First-principles data

With binary-encounter-Bethe (BEB) theory on Hartree-Fock orbitals with an ωB97M-V threshold, we obtain for gaseous Pt(CO)2(NCMe) (name: (acetonitrile)dicarbonylplatinum) (remark: not checked against measurements; Hartree-Fock's electronic state may differ from DFT's) a k_iz (Maxwellian, T_e = 2 eV) of 8.2e-16 m³/s, a k_iz (Maxwellian, T_e = 3 eV) of 4.9e-15 m³/s, a k_iz (Maxwellian, T_e = 5 eV) of 2.6e-14 m³/s and a k_iz (Maxwellian, T_e = 10 eV) of 1.2e-13 m³/s.
Calculations on gaseous Fe(C4H6) (name: (butadiene)iron) with binary-encounter-Bethe (BEB) theory on Hartree-Fock orbitals with an ωB97M-V threshold (remark: not checked against measurements; its ionization threshold is unsure; Hartree-Fock's electronic state may differ from DFT's) yield a k_iz (Maxwellian, T_e = 2 eV) of 1.2e-15 m³/s, a k_iz (Maxwellian, T_e = 3 eV) of 5.9e-15 m³/s, a k_iz (Maxwellian, T_e = 5 eV) of 2.6e-14 m³/s and a k_iz (Maxwellian, T_e = 10 eV) of 1.1e-13 m³/s.
With binary-encounter-Bethe (BEB) theory on Hartree-Fock orbitals with an ωB97M-V threshold, we obtain for gaseous HfI4 (name: hafnium tetraiodide) (remark: not checked against measurements; Hartree-Fock's electronic state may differ from DFT's) a k_iz (Maxwellian, T_e = 2 eV) of 1.2e-15 m³/s, a k_iz (Maxwellian, T_e = 3 eV) of 8.7e-15 m³/s, a k_iz (Maxwellian, T_e = 5 eV) of 5e-14 m³/s and a k_iz (Maxwellian, T_e = 10 eV) of 2.2e-13 m³/s.
With binary-encounter-Bethe (BEB) theory on Hartree-Fock orbitals with an ωB97M-V threshold, we obtain for gaseous ICl (name: iodine monochloride) (remark: not checked against measurements) a k_iz (Maxwellian, T_e = 2 eV) of 3.5e-16 m³/s, a k_iz (Maxwellian, T_e = 3 eV) of 2.6e-15 m³/s, a k_iz (Maxwellian, T_e = 5 eV) of 1.5e-14 m³/s and a k_iz (Maxwellian, T_e = 10 eV) of 7e-14 m³/s.